Calculated properties

## Mn6Bi2P (space group P-62m, No. 189)
MACE-MPA-0 (machine-learned potential) results
Hill shear modulus: 45.83 GPa
Young's modulus (Voigt–Reuss–Hill average): 114.7 GPa
stiffness matrix element C11: 163.9 GPa
stiffness matrix element C12: 62.90 GPa
stiffness matrix element C13: 51.92 GPa
stiffness matrix element C33: 79.96 GPa

## Zr2In2C (space group R-3m, No. 166)
PET-OMAD-S (machine-learned potential) results
incompressibility: 94 GPa

## HfFe2 (space group Fd-3m, No. 227), spins parallel
HSE06 hybrid DFT results
net magnetic moment μ: 1.29 μB/atom
experimental value: HfFe2 (MgCu2 type, Fd-3m): saturation moment per atom 0.973 μB

## In2AlTeSe2 (space group Cm, No. 8), -2% biaxial strain in the (001) plane
DFT-LDA results
hole conductivity effective mass (directional harmonic mean): 0.295 m₀